First-principles data

Calculations on Cu substituting for Si in A15 Mo₃Si in Pm3̄n, cubic (1/8 substitution) with HSE06 hybrid DFT yield a DOS near E_F (about ±0.4 eV) of 0.375 states/eV per atom.
Calculations on rock-salt HfN in Fm3̄m, cubic with DFT-LDA yield a DOS near E_F (about ±0.4 eV) of 0.310 states/eV per atom.
With HSE06 hybrid DFT, we obtain for neutral antisite P on the N sublattice (site 2 of 2) in Ga₂Al₂N₃P in Cmm2, orthorhombic (calculated in a cell of 32 atoms) a theoretical max. energy gap near E_F of 0.472 eV and a theoretical E_gap (HOMO-LUMO) of 0.472 eV.
Calculations on YbZnSn in P6₃mc, hexagonal with SOGGA (remark: doubtful) yield a DOS near E_F (about ±0.2 eV) of 0.141 states/eV per atom.
Calculations on KLi2F3 in I4/mmm with vdW-DF2 yield a theoretical smallest direct gap of 7.221 eV.
Calculations on the (101̄0) surface of Mo₂Zn in P3̄m1, trigonal (film 7.7 angstroms in thickness) with r2SCAN+D3(BJ) yield a surface energy per unit area of 3.52 J m⁻².
Calculations on the (001) surface of Ba₂SnTe₃ in C2/c, monoclinic (film 9.0 angstroms in thickness) with WC yield an ionization potential (IP) of 3.72 eV.
With HSE06 hybrid DFT, we obtain for LiNaPb₂Br₄Cl₂ in P1, triclinic a mean bond length at the Br site for 4-fold coordination of 2.960 angstrom.
Calculations on the (101) surface of RuCu₂Al₃ in P4/mmm, tetragonal (film 14.2 angstroms in thickness) with HSE12s yield a DOS near E_F (about ±0.2 eV) of 0.223 states/eV per atom.
With r2SCAN+rVV10, we obtain for Bi substituting for Te in a sheet of WSTe (1/12 substitution) (remark: doubtful) an ionization potential (IP) of 4.97 eV.
Calculations on the (0001) surface of Nb₄V₂Mo₃ in P3̄m1, trigonal (film 16.3 angstroms in thickness) with r2SCAN meta-GGA yield a DOS near E_F (about ±0.2 eV) of 0.889 states/eV per atom.
With DFT (PBEsol), we obtain for Si substituting for Sn (site 2 of 2) in FeSn₂ in Fmmm, orthorhombic (1/24 substitution) a lattice parameter a of 5.227 angstrom, a b of 9.044 angstrom, a length of lattice vector c of 9.082 angstrom, a mean distance between the dopant and its 15 nearest neighbours of 3.081 angstrom and a relative change in mean atomic volume of -1.376 %.